First-principles data

| Crystal | Symmetry | Case | Theory | Result |
|---|---|---|---|---|
| rutile SnO2 | P42/mnm | Zn substituting for Sn, 1 in 8 | DFT-r2SCAN | unit cell dimension a 4.758 angstrom; c 3.192 angstrom; average nearest-neighbor distance at the 6-coordinate dopant site 2.047 angstrom; change in average atomic volume -0.818 % |
| Ba$_{2}$Au$_{3}$Ga$_{4}$Ge | P-4m2, No. 115 | - | DFT-r2SCAN | unit cell dimension a 4.649 angstrom; c 10.54 angstrom |
| Cd$_{4}$SSe$_{3}$ | P3m1, No. 156 | Ga-for-Cd substitution (site 3 of 8), 1 out of 24 | DFT-r2SCAN | unit cell dimension a 4.293 angstrom; c 27.99 angstrom; average nearest-neighbor distance at the 4-coordinate dopant site 2.500 angstrom; change in average atomic volume -0.166 % |
| SrPdAuAsSb | P4/nmm, No. 129 | - | DFT-r2SCAN | unit cell dimension a 4.668 angstrom; c 10.52 angstrom; density 8.518 g/cm^3; ⟨d$_{NN}$⟩ 2.822 angstrom; average nearest-neighbor distance around Sb (CN = 5) 2.687 angstrom |